Relaxed structures from a DFT study of a Ga dangling bond (backed by two As and one O) near the interface of Al2O3 on cation-terminated In0.5Ga0.5As(001)

They can include metastable forms and reference structures, such as a clean host or a free molecule. Learned potentials proposed many of the starting structures, and made any amorphous part.

A reaction's end (Al58As48Ga28H2In28O98), relaxed in r2SCAN:
262
Lattice="11.849 0 0 0 11.7451 0 0.4268 0.5867 31.418" pbc="T T T"
Ga 9.046 3.13 0.129
In 6.518 5.665 0.076
O 7.934 10.6 0.149
In 0.497 0.101 0.184
In 11.525 6.364 0.213
In 6.168 0.02 0.514
Ga 2.929 9.124 0.919
Ga 9.038 9.253 0.856
As 4.467 4.721 1.581
As 1.856 1.796 1.687
As 7.664 1.79 1.702
As 10.229 4.672 1.716
As 1.574 7.388 1.833
As 7.579 7.496 1.774
As 10.585 10.755 1.926
As 4.439 10.607 2.045
In 0.132 3.18 3.075
In 5.995 3.291 3.147
Ga 3.199 6.081 3.228
Ga 9.07 0.365 3.258
Ga 8.904 6.085 3.28
In 6.042 8.961 3.324
In 0.137 9.064 3.317
Ga 3.003 0.4 3.353
As 1.732 4.627 4.631
As 4.489 1.794 4.723
As 10.38 1.847 4.718
As 10.337 7.568 4.701
As 7.678 10.547 4.652
As 7.584 4.636 4.758
As 4.378 7.611 4.785
As 1.728 10.55 4.772
In 6.068 0.256 6.145
In 0.15 6.116 6.122
In 0.085 0.295 6.161
Ga 3.071 3.215 6.162
Ga 9.001 3.233 6.208
In 6.012 6.138 6.205
Ga 3.071 9.113 6.245
Ga 9.002 9.078 6.151
As 1.708 1.747 7.636
As 7.641 1.732 7.65
As 10.384 4.692 7.646
As 1.694 7.608 7.648
As 7.627 7.632 7.639
As 10.348 10.55 7.629
As 4.412 4.668 7.659
As 4.461 10.574 7.666
Ga 3.073 0.29 9.101
Ga 8.996 0.261 9.106
In 6.032 3.207 9.107
In 11.958 3.202 9.117
Ga 3.059 6.141 9.1
Ga 9.009 6.165 9.083
In 6.028 9.082 9.129
In 11.93 9.075 9.099
As 1.68 10.56 10.548
As 10.362 1.722 10.586
As 4.428 1.752 10.582
As 1.684 4.709 10.577
As 7.641 4.704 10.555
As 4.434 7.578 10.579
As 10.358 7.597 10.592
As 7.635 10.544 10.587
In 6.065 0.309 12.034
Ga 3.051 3.24 12.002
Ga 9.005 3.236 12.008
Ga 3.018 9.049 11.966
Ga 8.976 9.048 12.036
In 11.952 0.255 12.074
In 6.062 6.147 12.073
In 11.953 6.147 12.093
As 4.407 10.51 13.358
As 1.67 1.827 13.483
As 7.644 1.823 13.494
As 4.429 4.665 13.495
As 10.325 10.493 13.505
As 10.37 4.646 13.553
As 7.664 7.593 13.582
As 1.68 7.656 13.554
Ga 3.083 0.277 14.739
Ga 9.001 0.302 14.887
Ga 3.066 6.133 14.929
In 5.993 9.142 14.894
In 5.981 3.2 15.008
In 11.942 3.219 15.102
Ga 9.025 6.07 15.061
In 11.815 8.997 15.064
As 1.617 10.71 16.201
As 4.502 1.478 16.327
As 7.467 10.774 16.301
As 4.503 7.572 16.384
As 10.374 1.589 16.498
As 7.655 4.547 16.53
As 1.778 4.72 16.48
As 10.382 7.446 16.68
Ga 2.902 9.064 17.403
Ga 8.762 9.123 17.491
Ga 3.076 2.92 17.614
In 6.425 6.451 17.782
In 0.434 0.49 18.006
Ga 8.885 2.831 18
O 1.529 8.011 18.148
In 6.088 0.405 18.263
In 0.489 6.197 18.28
O 7.385 8.17 18.386
O 1.628 2.133 18.574
O 7.855 1.506 18.921
O 4.346 3.341 18.934
H 9.651 3.707 19.028
O 2.812 10.037 19.085
O 8.753 10.176 19.12
O 3.382 6.032 19.499
O 4.344 0.712 19.597
Al 1.357 8.998 19.579
Al 7.225 9.31 19.747
O 5.729 10.255 19.667
O 0.74 4.639 19.753
Al 4.594 4.85 19.77
O 6.084 5.841 19.784
O 11.505 9.348 19.829
O 11.679 11.771 19.945
Al 1.167 2.97 20.054
Al 10.202 10.655 20.114
Al 4.048 10.798 20.133
O 11.807 6.978 20.471
Al 4.39 2.258 20.56
Al 8.031 1.485 20.736
O 11.489 2.511 20.818
O 6.291 2.215 20.893
O 2.279 8.336 20.942
Al 3.114 6.83 20.976
O 9.596 0.506 21.104
O 2.617 2.943 21.071
Al 0.481 5.528 21.234
O 7.213 8.226 21.188
Al 6.223 6.725 21.346
Al 11.021 8.357 21.331
O 4.772 4.041 21.365
O 9.609 9.571 21.419
O 8.586 3.107 21.498
Al 11.451 0.848 21.609
O 3.212 10.636 21.794
Al 10.317 3.291 21.935
Al 6.731 3.7 21.896
O 7.364 11.936 21.914
O 2.148 5.679 21.987
O 4.571 6.942 21.972
O 4.319 1.223 22.172
O 10.984 4.917 22.221
O 6.952 5.45 22.349
O 1.271 0.934 22.381
Al 3.097 4.087 22.413
O 9.9 7.403 22.454
Al 8.505 8.57 22.488
O 0.355 9.06 22.523
Al 2.173 9.268 22.459
Al 6.002 1.102 22.596
Al 9.005 11.49 22.786
Al 2.895 12.12 22.813
O 10.889 11.456 23.02
O 11.031 2.338 23.256
O 6.54 2.71 23.351
Al 10.294 6.039 23.465
O 1.625 3.749 23.579
O 2.914 8.129 23.622
O 4.17 4.76 23.69
O 8.562 9.973 23.667
Al 1.047 2.068 23.777
Al 3.83 6.582 23.755
O 7.609 7.696 23.826
Al 11.823 10.236 23.813
O 8.861 1.161 23.937
Al 7.318 5.99 24.03
O 1.805 10.347 24.067
O 8.979 5.179 24.234
O 6.18 0.476 24.378
O 2.815 1.291 24.363
O 11.764 6.378 24.413
Al 7.36 1.78 24.579
Al 1.18 5.115 24.668
O 5.273 6.809 24.739
Al 10.326 1.675 24.894
Al 2.417 8.99 25.09
Al 8.182 8.951 25.093
O 12.112 1.456 25.232
Al 5.064 4.692 25.221
O 6.819 4.801 25.242
O 2.618 5.982 25.189
O 11.033 9.571 25.235
O 6.357 9.558 25.386
O 9.477 7.581 25.547
Al 8.556 4.145 25.717
Al 11.41 7.784 25.69
O 10.257 3.358 25.777
Al 3.708 1.46 25.88
Al 5.403 8.169 25.887
Al 6.095 11.24 25.858
O 7.846 2.524 26.041
O 4.617 3.048 25.982
O 1.256 8.325 26.207
O 3.735 8.765 26.222
O 9.766 0.504 26.278
O 1.079 4.311 26.268
O 4.588 11.818 26.557
O 8.591 9.717 26.689
Al 10.292 10.509 26.706
Al 0.752 1.036 26.835
Al 2.625 5.219 26.883
O 4.524 5.367 26.886
O 11.152 6.57 27.021
O 2.407 1.514 27.135
Al 11.456 3.646 27.058
Al 9.386 6.666 27.052
O 6.566 7.488 27.083
O 12.128 11.164 27.077
O 6.96 12.066 27.219
O 8.722 5.061 27.252
Al 8.476 1.298 27.381
Al 2.609 8.119 27.607
Al 4.923 3.639 27.704
O 11.563 2.052 27.865
O 1.928 6.458 27.956
Al 7.633 8.859 28.039
Al 5.606 6.35 28.138
O 3.092 3.905 28.207
O 10.817 9.465 28.221
Al 12.107 6.196 28.423
O 4.167 7.559 28.42
O 6.033 9.734 28.434
Al 5.452 12.066 28.384
O 4.849 2.089 28.507
O 8.698 2.68 28.52
O 6.259 4.622 28.454
O 8.867 7.483 28.458
O 11.729 4.484 28.627
Al 12.225 10.397 28.638
Al 8.012 4.25 28.735
O 1.965 9.504 28.714
Al 3.065 1.777 28.799
O 9.283 12.07 28.837
H 3.137 4.307 29.126
O 3.712 11.836 29.166
Al 10.655 1.346 29.262
Al 5.205 8.566 29.444
Al 9.999 8.469 29.482
O 8.434 9.522 29.514
O 11.435 7.176 29.645
O 6.206 7.121 29.747
Al 3.017 10.419 29.826
Al 8.119 11.183 29.819
O 11.847 11.767 29.751
O 1.734 2.238 29.891
O 6.544 12.03 29.856
Al 0.531 3.565 30.034
O 8.318 4.767 30.446
O 10.855 2.662 30.555
O 4.191 9.346 30.618
O 1.217 4.858 31.007
O 10.483 8.774 31.181
Ga 3.108 4.223 31.276
O 2.158 10.757 31.307

A reaction's end (Al58As48Ga28H2In28O98), relaxed in r2SCAN:
262
Lattice="11.849 0 0 0 11.7451 0 0.4268 0.5867 31.418" pbc="T T T"
Ga 9.028 3.136 0.114
In 6.51 5.714 0.089
In 0.517 0.141 0.23
In 11.547 6.358 0.196
O 7.941 10.609 0.162
In 6.166 11.723 0.566
Ga 2.92 9.156 0.916
Ga 9.044 9.262 0.882
As 4.459 4.718 1.543
As 1.898 1.826 1.703
As 7.659 1.794 1.696
As 10.244 4.667 1.698
As 1.579 7.401 1.818
As 7.589 7.514 1.795
As 10.591 10.768 1.934
As 4.429 10.597 2.09
In 0.149 3.18 3.075
In 5.989 3.312 3.128
Ga 3.218 6.082 3.207
Ga 9.073 0.378 3.263
Ga 8.922 6.084 3.277
In 0.145 9.069 3.319
Ga 2.984 0.412 3.376
In 6.048 8.956 3.357
As 1.741 4.642 4.625
As 4.497 1.807 4.72
As 10.386 1.856 4.719
As 7.592 4.636 4.749
As 10.346 7.572 4.702
As 7.684 10.559 4.66
As 4.373 7.605 4.797
As 1.729 10.545 4.788
In 6.07 0.27 6.147
In 0.16 6.121 6.123
In 0.085 0.3 6.164
Ga 3.078 3.226 6.157
Ga 9.004 3.237 6.209
In 6.021 6.135 6.202
Ga 9.009 9.082 6.153
Ga 3.076 9.112 6.258
As 1.714 1.754 7.632
As 10.39 4.698 7.645
As 7.632 7.634 7.638
As 10.353 10.553 7.633
As 7.647 1.738 7.654
As 4.419 4.67 7.661
As 1.698 7.609 7.658
As 4.467 10.581 7.667
Ga 3.076 0.296 9.1
Ga 9 0.263 9.109
In 6.036 3.209 9.11
In 11.963 3.205 9.115
Ga 3.066 6.141 9.104
Ga 9.015 6.168 9.082
In 6.034 9.085 9.126
In 11.934 9.078 9.103
As 1.685 10.564 10.549
As 10.368 1.724 10.586
As 4.433 1.754 10.584
As 1.69 4.707 10.579
As 7.647 4.707 10.555
As 4.441 7.581 10.579
As 10.362 7.598 10.594
As 7.641 10.544 10.588
In 6.069 0.309 12.033
Ga 3.056 3.24 12.003
Ga 9.01 3.238 12.007
Ga 8.98 9.048 12.037
Ga 3.023 9.05 11.964
In 11.957 0.256 12.074
In 6.068 6.149 12.073
In 11.959 6.148 12.091
As 4.413 10.509 13.358
As 1.677 1.825 13.484
As 7.65 1.823 13.492
As 4.434 4.666 13.494
As 10.331 10.492 13.505
As 10.375 4.647 13.551
As 7.67 7.592 13.584
As 1.685 7.656 13.553
Ga 3.09 0.274 14.738
Ga 9.005 0.3 14.884
Ga 3.07 6.133 14.927
In 5.997 9.139 14.894
In 5.987 3.2 15.005
In 11.946 3.217 15.098
Ga 9.032 6.07 15.061
In 11.821 8.995 15.063
As 1.627 10.704 16.201
As 4.507 1.479 16.325
As 7.472 10.771 16.298
As 4.507 7.569 16.385
As 10.381 1.586 16.492
As 7.662 4.544 16.527
As 1.78 4.719 16.478
As 10.39 7.442 16.681
Ga 2.908 9.059 17.408
Ga 8.766 9.117 17.485
Ga 3.075 2.92 17.607
In 6.43 6.445 17.78
In 0.442 0.487 17.997
Ga 8.895 2.83 17.991
O 1.537 8.005 18.155
In 6.092 0.402 18.257
In 0.499 6.192 18.286
O 7.388 8.166 18.38
O 1.631 2.13 18.573
O 7.866 1.501 18.908
O 4.342 3.342 18.931
H 9.662 3.703 19.02
O 2.818 10.031 19.091
O 8.759 10.167 19.116
O 3.376 6.032 19.508
O 4.345 0.707 19.591
Al 1.366 8.99 19.587
Al 7.228 9.305 19.741
O 5.734 10.252 19.668
O 0.743 4.631 19.758
Al 4.589 4.851 19.769
O 6.08 5.842 19.783
O 11.512 9.336 19.834
O 11.69 11.758 19.936
Al 1.17 2.963 20.055
Al 10.21 10.642 20.106
Al 4.054 10.795 20.135
Al 4.39 2.259 20.546
O 11.82 6.971 20.479
Al 8.045 1.479 20.72
O 11.497 2.5 20.825
O 6.298 2.21 20.874
Al 3.119 6.826 20.99
O 2.288 8.334 20.954
O 9.607 0.494 21.091
O 2.619 2.938 21.074
Al 0.491 5.519 21.241
O 7.215 8.219 21.183
Al 6.219 6.723 21.349
Al 11.028 8.347 21.335
O 4.778 4.037 21.36
O 9.614 9.56 21.415
O 8.596 3.099 21.484
Al 11.46 0.83 21.596
O 3.217 10.632 21.805
Al 10.322 3.283 21.938
Al 6.736 3.7 21.873
O 7.373 11.933 21.895
O 2.156 5.67 21.998
O 4.572 6.934 21.986
O 4.326 1.227 22.154
O 10.99 4.91 22.221
O 6.963 5.443 22.337
O 1.273 0.93 22.383
Al 3.101 4.076 22.422
O 9.907 7.392 22.46
Al 8.508 8.556 22.478
O 0.358 9.05 22.527
Al 2.178 9.261 22.474
Al 6.011 1.109 22.561
Al 9.013 11.477 22.771
Al 2.905 12.13 22.801
O 10.896 11.445 23.008
O 11.027 2.344 23.271
O 6.551 2.713 23.325
Al 10.304 6.025 23.469
O 1.627 3.742 23.59
O 2.9 8.107 23.641
O 4.179 4.739 23.698
O 8.561 9.962 23.654
Al 1.036 2.067 23.775
Al 3.81 6.555 23.781
O 7.607 7.68 23.816
Al 11.823 10.227 23.814
O 8.869 1.138 23.928
Al 7.336 5.969 24.016
O 1.8 10.329 24.083
O 8.987 5.159 24.235
O 6.18 0.484 24.343
O 2.836 1.286 24.355
O 11.768 6.365 24.428
Al 7.37 1.782 24.545
Al 1.188 5.099 24.702
O 5.263 6.801 24.745
Al 10.318 1.667 24.905
Al 8.184 8.936 25.075
Al 2.404 8.975 25.108
O 12.11 1.438 25.228
Al 5.063 4.695 25.239
O 6.821 4.811 25.249
O 2.63 5.935 25.232
O 11.025 9.561 25.234
O 6.35 9.552 25.355
O 9.466 7.57 25.545
Al 8.544 4.139 25.732
Al 11.406 7.774 25.693
O 10.237 3.341 25.803
Al 6.125 11.243 25.801
Al 3.74 1.452 25.863
Al 5.384 8.174 25.861
O 7.842 2.508 26.013
O 4.684 3.025 26.013
O 1.245 8.317 26.23
O 3.725 8.751 26.239
O 9.755 0.504 26.292
O 1.049 4.281 26.285
O 4.624 11.801 26.548
O 8.578 9.711 26.668
Al 10.285 10.511 26.696
Al 0.772 1.018 26.821
O 4.523 5.396 26.904
Al 2.616 5.106 26.979
O 11.14 6.582 27.033
O 2.437 1.458 27.114
Al 11.441 3.627 27.069
Al 9.38 6.674 27.062
O 6.513 7.561 27.122
O 12.121 11.155 27.073
O 6.991 11.993 27.205
O 8.699 5.076 27.26
Al 8.446 1.315 27.388
Al 2.593 8.095 27.623
Al 4.88 3.742 27.722
O 11.582 2.033 27.867
O 1.919 6.427 27.97
Al 7.61 8.886 28.015
O 3.132 3.758 28.144
Al 5.566 6.405 28.179
O 10.793 9.483 28.222
Al 5.482 11.739 28.348
Al 12.097 6.191 28.432
O 5.913 9.845 28.418
O 8.466 2.694 28.524
O 6.214 4.705 28.525
O 8.84 7.511 28.452
O 4.134 7.577 28.476
O 5.044 2.149 28.58
O 11.671 4.487 28.626
Al 12.229 10.378 28.629
O 1.984 9.532 28.72
Al 3.018 1.955 28.758
Al 7.961 4.307 28.751
O 9.308 12.14 28.87
O 3.738 11.937 29.142
Al 10.751 1.297 29.29
H 5.586 2.139 29.384
Al 9.969 8.491 29.477
Al 5.163 8.619 29.461
O 8.374 9.579 29.473
O 11.425 7.197 29.64
O 6.218 7.228 29.761
Al 3.007 10.523 29.816
Al 8.146 11.245 29.837
O 11.894 11.729 29.769
O 1.685 2.242 29.904
O 6.537 12.057 29.858
Al 0.515 3.591 30.021
O 10.847 2.665 30.537
O 8.316 4.813 30.454
O 4.19 9.449 30.615
O 1.273 4.889 30.924
Ga 3.149 4.199 31.075
O 10.443 8.794 31.166
O 2.175 10.819 31.319

A reaction's end (Al58As48Ga28H2In28O98), relaxed in r2SCAN:
262
Lattice="11.849 0 0 0 11.7451 0 0.4268 0.5867 31.418" pbc="T T T"
Ga 9.031 3.156 0.149
In 6.404 5.588 0.053
In 11.386 6.484 0.216
O 7.884 10.569 0.176
In 0.248 11.545 0.445
In 6.129 0.009 0.537
Ga 2.924 9.085 0.867
Ga 8.872 9.154 0.886
As 4.409 4.42 1.433
As 1.776 1.624 1.631
As 7.68 1.752 1.706
As 10.249 4.662 1.713
As 1.58 7.324 1.767
As 7.481 7.377 1.784
As 4.424 10.539 2.047
As 10.415 10.514 2.109
In 0.137 3.092 3.032
In 5.98 3.23 3.141
Ga 3.199 5.89 3.075
Ga 2.944 0.296 3.325
Ga 9.003 0.327 3.314
Ga 8.875 6.015 3.281
In 6.004 8.891 3.343
In 0.166 8.903 3.385
As 1.723 4.542 4.59
As 4.449 1.706 4.689
As 10.377 1.794 4.71
As 4.327 7.463 4.704
As 10.305 7.464 4.731
As 7.627 10.48 4.68
As 7.567 4.561 4.76
As 1.711 10.463 4.786
Ga 3.06 3.138 6.135
In 0.138 6.006 6.116
In 6.008 0.189 6.151
In 11.916 0.228 6.159
Ga 8.984 3.162 6.209
In 5.986 6.072 6.184
Ga 3.057 8.986 6.211
Ga 8.981 9.015 6.157
As 1.696 1.683 7.624
As 7.612 1.661 7.636
As 4.394 4.598 7.643
As 1.67 7.52 7.636
As 7.602 7.564 7.629
As 10.331 10.488 7.626
As 10.369 4.61 7.653
As 4.429 10.47 7.65
Ga 3.055 0.213 9.083
Ga 8.976 0.204 9.101
In 11.953 3.132 9.122
In 6.022 3.151 9.097
Ga 3.05 6.074 9.093
Ga 8.996 6.104 9.074
In 6.018 9.019 9.128
In 11.923 9.012 9.087
As 7.628 4.651 10.548
As 1.665 10.502 10.542
As 4.415 1.689 10.561
As 10.346 1.664 10.584
As 1.674 4.652 10.573
As 4.42 7.52 10.575
As 10.346 7.541 10.58
As 7.621 10.491 10.583
In 6.058 0.268 12.028
Ga 3.049 3.187 11.991
Ga 8.998 3.193 12.003
Ga 3.014 9.002 11.963
Ga 8.973 9.001 12.028
In 6.057 6.102 12.07
In 11.95 6.104 12.086
In 11.945 11.952 12.071
As 4.4 10.473 13.354
As 1.664 1.787 13.475
As 7.637 1.786 13.489
As 4.423 4.62 13.488
As 10.364 4.608 13.547
As 1.674 7.618 13.549
As 10.319 10.45 13.499
As 7.659 7.555 13.576
Ga 3.084 11.994 14.737
Ga 3.068 6.1 14.922
In 5.999 9.116 14.888
Ga 9.003 12.016 14.879
In 5.983 3.171 15.009
In 11.945 3.19 15.097
Ga 9.026 6.041 15.057
In 11.82 8.971 15.063
As 1.615 10.694 16.2
As 4.498 1.458 16.33
As 7.465 10.758 16.293
As 4.506 7.548 16.375
As 10.376 1.562 16.492
As 7.653 4.529 16.527
As 1.777 4.7 16.476
As 10.382 7.425 16.676
Ga 2.917 9.054 17.395
Ga 8.772 9.118 17.484
Ga 3.084 2.915 17.62
In 6.437 6.448 17.781
In 0.448 0.49 18.01
Ga 8.893 2.818 17.99
O 1.54 8.007 18.141
In 6.095 0.405 18.266
In 0.5 6.196 18.274
O 7.391 8.173 18.38
O 1.636 2.134 18.585
O 7.858 1.507 18.921
O 4.351 3.352 18.935
H 9.674 3.694 19.007
O 2.831 10.037 19.072
O 8.765 10.184 19.107
O 3.396 6.05 19.496
O 4.352 0.726 19.6
Al 1.369 9 19.567
Al 7.237 9.32 19.736
O 5.743 10.272 19.657
O 0.755 4.653 19.752
Al 4.602 4.863 19.77
O 6.095 5.853 19.783
O 11.521 9.367 19.814
O 11.684 11.791 19.95
Al 1.179 2.983 20.062
Al 10.211 10.672 20.107
Al 4.057 10.811 20.127
O 11.825 6.998 20.465
Al 4.401 2.272 20.568
Al 8.035 1.507 20.739
O 11.497 2.533 20.82
O 6.3 2.239 20.893
O 2.29 8.352 20.935
Al 3.133 6.85 20.974
O 9.6 0.525 21.103
O 2.627 2.965 21.083
Al 0.501 5.55 21.232
O 7.23 8.244 21.18
Al 6.233 6.748 21.342
Al 11.037 8.378 21.322
O 4.783 4.061 21.366
O 9.628 9.581 21.403
O 8.598 3.13 21.493
Al 11.458 0.872 21.61
O 3.218 10.656 21.783
Al 10.328 3.321 21.935
Al 6.741 3.725 21.894
O 7.372 11.968 21.929
O 2.164 5.701 21.981
O 4.585 6.977 21.969
O 4.332 1.236 22.177
O 11.003 4.943 22.218
O 6.971 5.476 22.341
O 1.278 0.962 22.387
Al 3.111 4.119 22.423
Al 2.183 9.289 22.445
O 9.924 7.427 22.455
Al 8.526 8.594 22.478
O 0.365 9.095 22.515
Al 6.012 1.13 22.614
Al 9.01 11.533 22.795
Al 2.901 12.136 22.819
O 10.893 11.492 23.021
O 11.039 2.37 23.258
O 6.557 2.74 23.351
Al 10.331 6.068 23.467
O 1.644 3.788 23.601
O 2.905 8.149 23.62
O 4.189 4.807 23.685
O 8.584 10.004 23.651
Al 1.065 2.107 23.779
Al 3.836 6.615 23.771
O 7.62 7.732 23.815
Al 11.841 10.278 23.801
O 8.868 1.189 23.962
Al 7.353 6.023 24.013
O 1.828 10.392 24.046
O 9.008 5.212 24.228
O 6.186 0.518 24.4
O 2.836 1.325 24.36
O 11.799 6.411 24.417
Al 7.364 1.824 24.598
Al 1.219 5.149 24.715
O 5.281 6.86 24.74
Al 10.341 1.715 24.897
Al 2.436 9.041 25.078
Al 8.197 8.993 25.079
O 12.127 1.507 25.24
Al 5.079 4.76 25.227
O 6.842 4.854 25.232
O 2.66 5.991 25.246
O 11.069 9.628 25.24
O 6.38 9.607 25.383
O 9.501 7.632 25.515
Al 8.566 4.191 25.713
Al 11.438 7.834 25.673
O 10.262 3.386 25.775
Al 3.757 1.531 25.859
Al 5.417 8.22 25.883
Al 6.118 11.282 25.888
O 4.669 3.109 25.963
O 7.856 2.573 26.057
O 1.283 8.373 26.203
O 3.756 8.841 26.202
O 9.801 0.565 26.311
O 1.077 4.346 26.305
O 4.62 11.891 26.585
O 8.622 9.77 26.669
Al 10.321 10.564 26.707
Al 0.798 1.101 26.834
O 4.576 5.441 26.899
Al 2.665 5.184 26.983
Al 9.403 6.726 27.027
O 11.169 6.658 27.013
O 2.445 1.586 27.111
Al 11.445 3.689 27.054
O 6.593 7.549 27.074
O 12.154 11.239 27.093
O 8.753 5.117 27.236
O 6.999 12.113 27.238
Al 8.503 1.353 27.394
Al 2.625 8.18 27.59
Al 4.938 3.748 27.715
O 11.658 2.125 27.924
O 1.94 6.505 27.989
Al 7.645 8.921 28.011
Al 5.636 6.414 28.136
O 3.176 3.91 28.217
O 10.831 9.564 28.239
Al 12.1 6.271 28.425
O 8.878 7.546 28.428
O 4.189 7.642 28.384
O 6.052 9.799 28.403
Al 5.469 12.166 28.392
O 4.975 2.182 28.495
O 8.794 2.747 28.508
O 6.311 4.701 28.47
O 11.627 4.573 28.595
Al 3.164 2.044 28.695
Al 8.056 4.302 28.725
O 2.003 9.604 28.696
Al 0.404 10.477 28.651
O 9.298 12.139 28.891
O 3.695 12.029 29.2
Al 10.673 1.421 29.282
Al 5.218 8.644 29.416
Al 9.991 8.536 29.454
O 8.438 9.58 29.491
O 11.43 7.292 29.618
O 6.209 7.194 29.75
Al 3.031 10.567 29.81
Al 8.119 11.23 29.833
O 11.881 11.848 29.797
O 1.852 2.479 29.942
O 6.546 12.075 29.874
Al 0.465 3.718 29.997
O 8.327 4.782 30.452
Ga 2.992 5.601 30.51
O 10.886 2.742 30.568
O 4.214 9.464 30.569
O 1.153 5.11 30.789
H 2.209 2.421 30.866
O 10.408 8.789 31.192
O 2.128 10.727 31.307
